| Formula | System | Theory | Remark | Result |
|---|---|---|---|---|
| ZnSe (F-43m) with I on 1.56% of the Se sites (3.4×10²⁰ cm⁻³) | periodic array of neutral dopants, at the undoped r2SCAN lattice, no spin-orbit coupling | r2SCAN | not checked against measurements | E_V(doped) − E_V(undoped) with the host cores aligned -0.020 eV; retained spectral weight at the valence band maximum (VBM) 98 %; iodine character of the valence band edge 0.5 %; host-core-aligned shift of the conduction band minimum (CBM) with doping -0.015 eV; conduction-band-edge spectral weight after doping 99 %; iodine character of the conduction band edge 0.5 % |
| substitutional Ge_(1−x)Se_x (Fd-3m, x = 3.12%, [Se] = 1.4×10²¹ cm⁻³) | periodic array of neutral dopants, at the undoped r2SCAN lattice, no spin-orbit coupling, conduction band edge taken at L | r2SCAN | not checked against measurements; its carriers are neither clearly free nor bound | E_V(doped) − E_V(undoped) with the host cores aligned -0.205 eV; retained spectral weight at the valence band maximum (VBM) 92 %; selenium character of the valence band edge 3.7 % |